First-principles data

Task: estimate the r2SCAN result for MgAuGa in Pnma.
Answer: mean Bader charge (Mg) 1.61 e, mean Bader charge (Au) -1.80 e and mean Bader charge (Ga) 0.19 e

Q: What does r²SCAN+U give for K2Mn3(SO4)3(OH)2·2H2O in Cmc2_1?
A: The magnetisation is 0.17 T.

Q: What does r²SCAN+rVV10 shifted to the HSE06 gap give for ZrS2I2 in P-1?
A: The calculated onset above band gap is 0.07 eV, the onset of direct absorption at 10 per μm is 2.57 eV, the direct absorption at 589 nm is 0.87 per μm and the efficiency of an ideal solar cell 0.5 μm thick by direct absorption is 18.7 %.

Task: estimate the r²SCAN+rVV10 result for HgSnAs2 in I-42d.
Answer: interband ε2 (3 eV) 12 and interband ε2 (5 eV) 10